Task: estimate the Boltzmann equation in r2SCAN+rVV10 result for orthorhombic HfCs₂S₃ (Cmcm) (temperature: 100).
Answer: direction-averaged lattice contribution to the thermal conductivity at 100 K from Boltzmann transport theory at the r2SCAN level 1.85 W/(m K), minimum principal component of κ_ph(100 K) from the BTE at the r²SCAN level 1.28 W/(m K), κ_L,max/κ_L,min at 100 K (r2SCAN, BTE) 2.14, ⟨Γ/ω⟩ (phonon BTE, r2SCAN, 100 K) 1.65 % and ratio of coherence conductivity κ_c to total lattice thermal conductivity κ_L at 100 K (BTE with the r2SCAN functional) 3.17 %

Task: estimate the Boltzmann equation in r2SCAN result for zincblende GeSi (F-43m) (temperature: 100).
Answer: direction-averaged lattice contribution to the thermal conductivity at 100 K from Boltzmann transport theory at the r2SCAN level 478.79 W/(m K), minimum principal component of κ_ph(100 K) from the BTE at the r²SCAN level 478.79 W/(m K), κ_L,max/κ_L,min at 100 K (r2SCAN, BTE) 1.00 and ⟨Γ/ω⟩ (phonon BTE, r2SCAN, 100 K) 0.03 %